DFT results

GFN1-xTB (tight binding) run on Pb4Te3Se (space group Pm-3m) (remark: doubtful: the cell and its end members may not have kept one structure) finished: energy relative to the composition-weighted average of PbSe and PbTe in their Fm-3m forms = 26.64 meV/atom
DFT-PBEsol run on cubic Na₈S₃O (space group Pm-3m) finished: VRH shear modulus G = 17.79 GPa, Young's modulus E in the Hill approximation = 45.00 GPa, ω_max(Γ) of the simulation cell = 268.9 cm-1, energy relative to the composition-weighted average of Na₂O and Na₂S in their Fm-3m forms = 45.58 meV/atom, Poisson's ratio ν_H in the Hill approximation = 0.265, longitudinal wave speed c_L in a polycrystal = 5.298 km/s